Q: What does WC give for tetragonal Sc3RuAg2 in P4/mmm (+1% [001] uniaxial strain)?
A: The D(E) averaged from about 0.2 eV below to about 0.2 eV above EF is 0.723 states/eV per atom.

Q: What does HSEsol give for cubic IrNiCuAl in F-43m (constrained to the IrPtCuAl lattice)?
A: The D(E) averaged from about 0.2 eV below to about 0.2 eV above EF is 0.317 states/eV per atom, the spin polarization near the Fermi level is -23.52 % and the maximum site-projected spin moment is 0.695 μB.

Task: estimate the r2SCAN+SOC result for tetragonal VRu2Zn in P4/mmm (at 8 gigapascals).
Answer: D(E) averaged from about 0.2 eV below to about 0.2 eV above EF 0.615 states/eV per atom and ⟨vF⟩ 3.736 10⁵ m/s

Task: estimate the HSE06 result for orthorhombic MoAgCu2 in Pmm2.
Answer: D(E) averaged from about 0.2 eV below to about 0.2 eV above EF 0.503 states/eV per atom and ⟨vF⟩ 3.957 10⁵ m/s

Q: What does r2SCAN give for hexagonal BaAg2Ge3 in P6/mmm (remark: doubtful)?
A: The D(E) averaged from about 0.2 eV below to about 0.2 eV above EF is 0.421 states/eV per atom.

Q: What does AM05 give for orthorhombic CrIr in Pmma?
A: The D(E) averaged from about 0.2 eV below to about 0.2 eV above EF is 0.858 states/eV per atom and the ⟨vF⟩ is 3.904 10⁵ m/s.

Q: What does r2SCAN give for rhombohedral MoW2N3 in R32?
A: The D(E) averaged from about 0.2 eV below to about 0.2 eV above EF is 0.489 states/eV per atom.

Q: What does PBEsol give for tetragonal MnAg2 in P4/nmm (remark: not the ground state)?
A: The D(E) averaged from about 0.2 eV below to about 0.2 eV above EF is 0.454 states/eV per atom, the arithmetic mean of the Voigt and Reuss shear moduli is 47.49 GPa, the VRH-averaged elastic modulus E is 125.8 GPa, the C11 is 201.4 GPa, the C12 is 61.00 GPa and the C13 is 101.5 GPa.

Task: estimate the PBEsol result for hexagonal Ir3Zn in P-6m2.
Answer: D(E) averaged from about 0.2 eV below to about 0.2 eV above EF 0.920 states/eV per atom, ⟨vF⟩ 4.153 10⁵ m/s, arithmetic mean of the Voigt and Reuss shear moduli 138.1 GPa, VRH-averaged elastic modulus E 359.5 GPa, C11 541.7 GPa and C12 180.9 GPa

Q: What does HSE06 give for hexagonal Ca3ZnAl3Cd2 in P-62m?
A: The D(E) averaged from about 0.2 eV below to about 0.2 eV above EF is 0.329 states/eV per atom.

Q: What does PBEsol give for tetragonal YAg5Sb in P4/mmm?
A: The D(E) averaged from about 0.2 eV below to about 0.2 eV above EF is 0.518 states/eV per atom.

Q: What does PBEsol give for LaZn2Al2 in I4/mmm?
A: The D(E) averaged from about 0.2 eV below to about 0.2 eV above EF is 0.301 states/eV per atom.

Q: What does HSE06 give for orthorhombic K2TiRuO6 in Amm2?
A: The D(E) averaged from about 0.2 eV below to about 0.2 eV above EF is 0.153 states/eV per atom.

Q: What does r2SCAN give for orthorhombic Hf2ZrAl3 in Cmmm (constrained to the Hf2ZrIn3 lattice)?
A: The D(E) averaged from about 0.2 eV below to about 0.2 eV above EF is 0.695 states/eV per atom.

Task: estimate the HISS result for NiSi2 in Fm-3m (-1.5% biaxial strain in the (110) plane).
Answer: D(E) averaged from about 0.2 eV below to about 0.2 eV above EF 0.216 states/eV per atom, ⟨vF⟩ 7.554 10⁵ m/s, ΔE vs. the undeformed cell 3.148 meV atom⁻¹ and ⟨σ∥⟩ (tension positive) -3.638 GPa

Task: estimate the PBEsol result for orthorhombic Ru5Ga in Cmmm (constrained to the Fe5Ga lattice).
Answer: D(E) averaged from about 0.2 eV below to about 0.2 eV above EF 0.888 states/eV per atom

Task: estimate the optB88-vdW result for orthorhombic PdSnBi2 in Cmmm.
Answer: D(E) averaged from about 0.2 eV below to about 0.2 eV above EF 0.610 states/eV per atom

Task: estimate the r2SCAN result for cubic TiCo2Al in Fm-3m (constrained to the TiAg2Al lattice) (remark: doubtful).
Answer: D(E) averaged from about 0.2 eV below to about 0.2 eV above EF 1.095 states/eV per atom, ⟨vF⟩ 2.461 10⁵ m/s, spin polarization near the Fermi level -42.92 % and maximum site-projected spin moment 1.589 μB

Q: What does HISS give for tetragonal MgY2ScO in P4/mmm (remark: doubtful: it relaxed to a cell whose proportions differ from the given one's by over 8%)?
A: The D(E) averaged from about 0.2 eV below to about 0.2 eV above EF is 0.634 states/eV per atom, the arithmetic mean of the Voigt and Reuss shear moduli is 51.82 GPa, the VRH-averaged elastic modulus E is 124.6 GPa, the C11 is 117.0 GPa, the C12 is 7.86 GPa and the C13 is 64.69 GPa.

Q: What does r2SCAN give for orthorhombic YPt2Ag3 in Imm2?
A: The D(E) averaged from about 0.2 eV below to about 0.2 eV above EF is 0.264 states/eV per atom, the direction-averaged ωp is 3.918 eV and the ρ × λ (directional average) is 21.47 10⁻¹⁶ Ω m².

Task: estimate the r2SCAN result for C54 TiSi2 (+2.4% [001] uniaxial strain).
Answer: D(E) averaged from about 0.2 eV below to about 0.2 eV above EF 0.363 states/eV per atom, direction-averaged ωp 5.268 eV, ρ × λ (directional average) 11.89 10⁻¹⁶ Ω m² and σ (uniaxial, tension positive) 8.938 GPa
As measured, unstrained TiSi2 (Fddd) has a plasma energy of 4.2 eV (optical).

Q: What does PBEsol give for tetragonal TiMo3C2N2 in I4/mmm?
A: The D(E) averaged from about 0.2 eV below to about 0.2 eV above EF is 0.592 states/eV per atom.

Task: estimate the MS-B86bl result for cubic MgIrAgIn in F-43m.
Answer: D(E) averaged from about 0.2 eV below to about 0.2 eV above EF 0.392 states/eV per atom and ⟨vF⟩ 8.038 10⁵ m/s

Q: What does r2SCAN+D3(BJ) give for tetragonal Ta3Pd2Zn in P4mm?
A: The D(E) averaged from about 0.2 eV below to about 0.2 eV above EF is 0.684 states/eV per atom.

Task: estimate the TM result for orthorhombic ZrV3C2N2 in Pmmm.
Answer: D(E) averaged from about 0.2 eV below to about 0.2 eV above EF 0.586 states/eV per atom

Task: estimate the HSE06 result for monoclinic La6As3P in Cm.
Answer: D(E) averaged from about 0.2 eV below to about 0.2 eV above EF 0.468 states/eV per atom

Q: What does OFR2 give for ZrSn2 in Fddd?
A: The D(E) averaged from about 0.2 eV below to about 0.2 eV above EF is 0.350 states/eV per atom.

Task: estimate the PBEsol result for ThCr2Si2-type LaPd2As2.
Answer: D(E) averaged from about 0.2 eV below to about 0.2 eV above EF 0.322 states/eV per atom

Q: What does PBEsol give for orthorhombic WAlO4 in Cmmm (under biaxial strain of +2.4% in the (010) plane)?
A: The D(E) averaged from about 0.2 eV below to about 0.2 eV above EF is 0.229 states/eV per atom, the ΔE vs. the undeformed cell is 20.12 meV atom⁻¹ and the ⟨σ∥⟩ (tension positive) is 12.83 GPa.

Task: estimate the rev-vdW-DF2 result for tau-MnAl in P4/mmm.
Answer: D(E) averaged from about 0.2 eV below to about 0.2 eV above EF 0.558 states/eV per atom, ⟨vF⟩ 4.535 10⁵ m/s, spin polarization near the Fermi level -39.46 % and maximum site-projected spin moment 2.257 μB
When MnAl (τ, P4/mmm) is measured, the ordered moment is 1.94 μB (for Mn).

Q: What does PBEsol+SOC give for Co7Cu in Fm-3m?
A: The D(E) averaged from about 0.2 eV below to about 0.2 eV above EF is 1.216 states/eV per atom, the maximum site-projected spin moment is 1.631 μB and the largest orbital moment magnitude on any atom is 0.077 μB.

Task: estimate the HSE06 result for tetragonal Hf2ZrInC in P4/mmm.
Answer: D(E) averaged from about 0.2 eV below to about 0.2 eV above EF 0.381 states/eV per atom